{"compound": "Na3Ag3As2", "space_group": "R-3m, rhombohedral", "method": "PBE", "volume [Å³ per atom]": 23.9}
{"compound": "PaPt3", "space_group": "P63/mmc, hexagonal", "method": "isotropic Eliashberg theory in PBEsol", "superconducting temperature by isotropic Eliashberg theory [K]": 0.0}
{"compound": "Zr6ReSb2", "space_group": "P-62m", "method": "r²SCAN", "energy of formation [eV per atom]": -0.56}
{"compound": "RbCl3", "space_group": "P63/mmc, hexagonal", "method": "r2SCAN+rVV10", "lowest optical vibration at Γ [cm⁻¹]": -20, "highest vibration at Γ, with the longitudinal shift [cm⁻¹]": 327}
{"compound": "ZnHfF6", "space_group": "R-3, rhombohedral", "method": "r²SCAN", "volume [Å³ per atom]": 14.5}
{"compound": "CsNa2NbS4", "space_group": "I-42m, tetragonal", "method": "G0W0@r2SCAN", "least direct gap by G0W0 from r2SCAN [eV]": 4.01, "excess of the least direct gap over the band gap by G0W0 from r2SCAN [eV]": 0.00}
{"compound": "CaMgTi2N4", "space_group": "R-3m, rhombohedral", "method": "r²SCAN", "electronic permittivity": 10.51, "lowest optical vibration at Γ [cm⁻¹]": -82, "highest vibration at Γ, with the longitudinal shift [cm⁻¹]": 697}
{"compound": "Ag2ZnTiS4", "space_group": "I-4, tetragonal", "method": "r2SCAN+rVV10", "static permittivity": 11.1}
{"compound": "CuSi2P3", "space_group": "Cc", "method": "r2SCAN+rVV10", "hole mass in the heaviest direction [mₑ]": 6.75, "holes' distance to the next band at their edge [eV]": 0.92, "electrons' least distance to the next band, among the states near their edge [eV]": 0.65, "holes' least distance to the next band, among the states near their edge [eV]": 0.20, "mean mass of the heavier carrier [mₑ]": 0.54, "contrast between the electrons' and the holes' directions": 15.5}
{"compound": "AlC2N3Te", "space_group": "Pmmn, orthorhombic", "method": "r2SCAN+rVV10", "static permittivity": 6.3}
{"compound": "LiDyTi2O6", "space_group": "Pmn21, orthorhombic", "method": "HSE06", "remark": "4f levels left out", "calculated band gap [eV]": 4.58}
{"compound": "CsIr2As2", "space_group": "I4/mmm", "method": "r²SCAN", "energy of formation [eV per atom]": -0.57}